r²SCAN run on amorphous indium-gallium oxide (1:1 In:Ga), O atom (bonded to 2 In and 1 Ga; 3.34 Å from the defect) at an O vacancy (charge 0; the missing O was bonded to 1 In and 2 Ga; nearest metals Ga at 1.4 Å, Ga at 1.6 Å, In at 2.6 Å, In at 3.8 Å and In at 3.9 Å) (remark: not checked against measurements; a learned potential made the glass; with the core hole its sign may differ) finished: ΔE_B(O 1s, initial state) with respect to the pristine-film O average = -0.48 eV, initial-state O 1s core-level binding energy shift relative to the same atom in the defect-free structure = 0.07 eV
B2GP-PLYP-D3(BJ)//ωB97X-D3(BJ) run on dissociation of gaseous Se(NH2) into Se and NH2 (remark: not checked against measurements) finished: bond dissociation energy (BDE) at 0 K = 2.68 eV